Simulation summary

1. gaseous ICl2, name: iodine dichloride: G0W0@ωB97X-D3(BJ)//ωB97X-D3(BJ) (remark: not checked against measurements) electron binding energy of occupied level 7, numbered downward from the highest with degenerate levels taken together 12.7 eV, electron binding energy of occupied level 8, numbered downward from the highest with degenerate levels taken together 13.1 eV, electron binding energy of occupied level 9, numbered downward from the highest with degenerate levels taken together 13.7 eV, electron binding energy of occupied level 10, numbered downward from the highest with degenerate levels taken together 14.8 eV, electron binding energy of occupied level 11, numbered downward from the highest with degenerate levels taken together 15.2 eV, electron binding energy of occupied level 12, numbered downward from the highest with degenerate levels taken together 21.7 eV
2. gaseous GaMe2(PH3), name: dimethyl(phosphine)gallium: G0W0@ωB97X-D3(BJ)//ωB97X-D3(BJ) (remark: not checked against measurements) electron binding energy of occupied level 7, numbered downward from the highest with degenerate levels taken together 13.5 eV, electron binding energy of occupied level 8, numbered downward from the highest with degenerate levels taken together 13.6 eV, electron binding energy of occupied level 9, numbered downward from the highest with degenerate levels taken together 14.0 eV, electron binding energy of occupied level 10, numbered downward from the highest with degenerate levels taken together 14.4 eV, electron binding energy of occupied level 11, numbered downward from the highest with degenerate levels taken together 14.7 eV, electron binding energy of occupied level 12, numbered downward from the highest with degenerate levels taken together 21.3 eV
3. gaseous MnMe(CO)3, name: tricarbonyl(methyl)manganese: G0W0@ωB97X-D3(BJ)//ωB97X-D3(BJ) (remark: not checked against measurements; a ground state's spin is unsure) electron binding energy of occupied level 7, numbered downward from the highest with degenerate levels taken together 15.8 eV, electron binding energy of occupied level 8, numbered downward from the highest with degenerate levels taken together 16.1 eV, electron binding energy of occupied level 9, numbered downward from the highest with degenerate levels taken together 16.5 eV, electron binding energy of occupied level 10, numbered downward from the highest with degenerate levels taken together 18.8 eV, electron binding energy of occupied level 11, numbered downward from the highest with degenerate levels taken together 19.4 eV, electron binding energy of occupied level 12, numbered downward from the highest with degenerate levels taken together 21.5 eV
4. gaseous VBr3, name: vanadium tribromide: G0W0@ωB97X-D3(BJ)//ωB97X-D3(BJ) (remark: not checked against measurements) electron binding energy of occupied level 7, numbered downward from the highest with degenerate levels taken together 11.7 eV, electron binding energy of occupied level 8, numbered downward from the highest with degenerate levels taken together 11.8 eV, electron binding energy of occupied level 9, numbered downward from the highest with degenerate levels taken together 12.0 eV, electron binding energy of occupied level 10, numbered downward from the highest with degenerate levels taken together 12.3 eV, electron binding energy of occupied level 11, numbered downward from the highest with degenerate levels taken together 12.4 eV, electron binding energy of occupied level 12, numbered downward from the highest with degenerate levels taken together 12.5 eV